DFT results

Ga2SeTe2, free-standing 2D crystal | PBE | wavenumber of the lowest-lying optical phonon at the Brillouin zone centre (negative if imaginary) -42.28 cm-1
HfSi3O8 (space group No. 65) | PET-OMat-S (machine-learned potential) | wavenumber of the lowest-lying optical phonon at the Brillouin zone centre (negative if imaginary) 43.92 cm-1
hcp Y (space group No. 194) | r2SCAN | wavenumber of the lowest-lying optical phonon at the Brillouin zone centre (negative if imaginary) 84.73 cm-1
nickeline (NiAs) (space group P63/mmc), -1% biaxial strain in the (10-10) plane | PBEsol | wavenumber of the lowest-lying optical phonon at the Brillouin zone centre (negative if imaginary) 109.8 cm-1
PbAl2HfO6 (space group No. 123) | PBE | wavenumber of the lowest-lying optical phonon at the Brillouin zone centre (negative if imaginary) -216.4 cm-1
ordered Si2.25Ge0.75N4 (space group No. 1) | PET-OMat-S (machine-learned potential) | wavenumber of the lowest-lying optical phonon at the Brillouin zone centre (negative if imaginary) 148.0 cm-1
3C-GaP, -2% uniaxial strain along [110] | PBEsol | wavenumber of the lowest-lying optical phonon at the Brillouin zone centre (negative if imaginary) 357.6 cm-1
Li2HfN2 (space group P-3m1) | SevenNet-l3i5+D3(BJ) (machine-learned potential) | wavenumber of the lowest-lying optical phonon at the Brillouin zone centre (negative if imaginary) 246.0 cm-1
InGa2As3 (space group No. 156) | PET-OMAD-S+D3(BJ) (machine-learned potential) | wavenumber of the lowest-lying optical phonon at the Brillouin zone centre (negative if imaginary) 37.45 cm-1
ordered AlP0.25As0.75 (space group No. 8), on the lattice of Ga4PAs3 | GFN1-xTB (tight binding) | wavenumber of the lowest-lying optical phonon at the Brillouin zone centre (negative if imaginary) 61.38 cm-1
LuIn3 (space group No. 221) | vdW-DF-cx | wavenumber of the lowest-lying optical phonon at the Brillouin zone centre (negative if imaginary) 88.11 cm-1
rutile MgF2 | PBEsol | wavenumber of the lowest-lying optical phonon at the Brillouin zone centre (negative if imaginary) 83.27 cm-1 | ε∞ (isotropic average) 1.999 [lab value: electronic permittivity = 1.91 (rutile)]
SrSn6N8 (space group No. 44) | MACE-MPA-0 (machine-learned potential) | wavenumber of the lowest-lying optical phonon at the Brillouin zone centre (negative if imaginary) -38.57 cm-1
CuGaSTe (space group R3m), +1% uniaxial strain along [0001] | PET-MAD-S 1.6 (machine-learned potential) | wavenumber of the lowest-lying optical phonon at the Brillouin zone centre (negative if imaginary) 54.91 cm-1
BiTe (space group No. 225), +1.5% biaxial strain in the (110) plane, other dimensions held | PBE | wavenumber of the lowest-lying optical phonon at the Brillouin zone centre (negative if imaginary) 78.59 cm-1
ordered Ge0.25Si0.75 (space group No. 115), -1.5% biaxial strain in the (001) plane | PET-OMat-S (machine-learned potential) | wavenumber of the lowest-lying optical phonon at the Brillouin zone centre (negative if imaginary) 126.6 cm-1
ZnCuOS (space group No. 47) | MACE-MPA-0 (machine-learned potential) | wavenumber of the lowest-lying optical phonon at the Brillouin zone centre (negative if imaginary) -236.9 cm-1
B2AlSb3 (space group No. 44) | MACE-MPA-0 (machine-learned potential) | wavenumber of the lowest-lying optical phonon at the Brillouin zone centre (negative if imaginary) 78.79 cm-1
Al4P2AsSb (space group R3m), on the lattice of Ga4P2AsSb | PET-OMat-S (machine-learned potential) | wavenumber of the lowest-lying optical phonon at the Brillouin zone centre (negative if imaginary) 49.30 cm-1
ordered In0.5Ga0.5As (space group No. 156) | PBEsol | wavenumber of the lowest-lying optical phonon at the Brillouin zone centre (negative if imaginary) 36.33 cm-1
InSe, free-standing 2D crystal, +3% biaxial strain in its plane | PET-OMat-S (machine-learned potential) | wavenumber of the lowest-lying optical phonon at the Brillouin zone centre (negative if imaginary) 61.67 cm-1
YSc4N5 (space group No. 12) | PBEsol | wavenumber of the lowest-lying optical phonon at the Brillouin zone centre (negative if imaginary) 182.3 cm-1
ordered Al0.2Sc0.4In0.4N (space group No. 160) | PET-OMAD-S+D3(BJ) (machine-learned potential) | wavenumber of the lowest-lying optical phonon at the Brillouin zone centre (negative if imaginary) 87.89 cm-1
La2ScAlO6 (space group P4/mmm), at 5 GPa | PET-MAD-S 1.6 (machine-learned potential) | wavenumber of the lowest-lying optical phonon at the Brillouin zone centre (negative if imaginary) -43.51 cm-1